Calculated properties

crystal & space group & case & theory & remark & IE (semilocal DFT) [eV] & electron affinity (semilocal DFT) [eV] & measured \\
\hline
LiIn2AsTeSe & P-4m2 & (001) surface, against: TiO2 & r²SCAN+rVV10 & - & 4.42 & 3.72 & - \\
cesium monosilicide (CsSi) & C2/c, #15 & (100) facet, against: water & r²SCAN+rVV10 & - & 2.22 & 0.44 & - \\
Ag1 Al1 B4 Cd4 F26 & P-1, #2 & (001) facet & r²SCAN+rVV10 & - & 10.29 & 8.33 & - \\
Ba2 Bi1 O1 Rb1 & P4/mmm, #123 & (101) facet & r²SCAN+rVV10 & about 0.6 eV more on a face of like energy & 1.56 & 1.23 & - \\
Cu2 Ra1 S4 Ti1 & P2221, #17 & (001) facet & r²SCAN+rVV10 & - & 2.48 & 0.92 & - \\
Cs3 O6 Pb4 Tl1 & P21/m, #11 & (100) facet & r²SCAN & about 1.0 eV less on a face of like energy & 4.30 & 1.65 & - \\
Ni1 Ru1 Sc2 Te2 & I-42d, #122 & (110) facet & r²SCAN+rVV10 & - & 3.53 & 3.07 & - \\
WSeS & P-3m1 & (0001) surface & r²SCAN+rVV10 & about 0.7 eV more on a face of like energy & 4.13 & 3.53 & - \\
InBrF2 & I41/amd & (112) surface & r²SCAN+rVV10 & about 0.7 eV more on a face of like energy & 8.67 & 5.39 & - \\
α-strontium metasilicate & - & (10-1) facet & r²SCAN+rVV10 & - & 7.24 & 1.99 & - \\
As1 Ga1 Ge1 O6 & C2, #5 & (100) facet & r²SCAN+rVV10 & a learned potential puts a cut that couldn't be used 0.86 J/m² lower & 8.30 & 4.64 & - \\
H1 In1 O1 S1 & Cmc21, #36 & (010) facet & r²SCAN+rVV10 & - & 5.07 & 3.78 & - \\
Bi1 Ca1 Na3 O5 & C2/m, #12 & (151) facet, against: water & r²SCAN+rVV10 & - & 5.33 & 3.37 & - \\
BaSr3(O2)4 & Cmmm & (100) surface & r²SCAN+rVV10 & from the mean of two faces 0.4 eV apart; the crystal distorts in a learned potential & 4.95 & 1.83 & - \\
As1 F1 Ge1 S3 & C2/m, #12 & (001) facet & r²SCAN+rVV10 & about 2.6 eV less on a face of like energy & 7.86 & 5.47 & - \\
F8 Mn1 Ni1 & P-421m, #113 & (001) facet & r²SCAN+rVV10 & - & 10.29 & 9.06 & - \\
ordered Ga0.5Al0.5GeTe0.25Se0.75 & R3m, #160 & (0001) facet, against: TiO2 & r²SCAN & from the mean of two unlike faces & 4.67 & 3.81 & - \\
pyrochlore Hg2Ta2O7 & - & (211) facet & r²SCAN+rVV10 & a learned potential puts a cut that couldn't be used 0.35 J/m² lower & 6.78 & 5.71 & - \\
TlYZnS3 & Cmcm & (010) surface & r²SCAN+rVV10 & - & 4.80 & 2.12 & - \\
As2 Cs2 Ga1 Na1 & Ibam, #72 & (010) facet & r²SCAN+rVV10 & - & 1.71 & 0.15 & - \\
Cs6 F23 Te4 Tl2 Y1 & C2/m, #12 & (100) facet & r²SCAN+rVV10 & - & 5.36 & 2.55 & - \\
Bi2 Mn1 O14 Se2 Te1 & P-31c, #163 & (0001) facet & r²SCAN+rVV10 & - & 9.55 & 7.41 & - \\
As2 Ge1 O7 & P21, #4 & (001) facet & r²SCAN+rVV10 & - & 10.33 & 6.80 & - \\
SbO(AsO4) & P212121 & (010) surface & r²SCAN+rVV10 & - & 9.79 & 6.89 & - \\
Ag1 F16 Ga15 O16 & P2, #3 & (110) facet & r²SCAN+rVV10 & - & 8.46 & 7.46 & - \\
CaFe2O4-type BaLa2O4 & - & (001) facet & r²SCAN & - & 4.78 & 1.19 & - \\
Cd2 Ge1 S4 & I-42m, #121 & (101) facet & r²SCAN+rVV10 & - & 6.77 & 4.24 & - \\
rocksalt barium telluride & Fm-3m, #225 & (100) facet & r²SCAN+rVV10 & - & 4.58 & 2.66 & BaTe (cubic, Fm-3m): ionisation energy = 4.8 eV (298 K, photoelectric threshold), electron affinity = 1.43 eV (298 K) \\
Cd2 Cl2 S1 & P-3m1, #164 & (0001) facet & r²SCAN+rVV10 & - & 7.14 & 4.72 & - \\
Cd1 Cl2 H3 O3 Y1 & P21/m, #11 & (001) facet & r²SCAN+rVV10 & - & 8.23 & 6.47 & - \\
Au1 Cs4 I3 & P4/mmm, #123 & (110) facet, against: Si & r²SCAN+rVV10 & - & 4.86 & 1.77 & - \\
Al6 Mg1 Ni1 O32 V8 & R3, #146 & (0001) facet & r²SCAN+rVV10 & - & 9.27 & 7.93 & - \\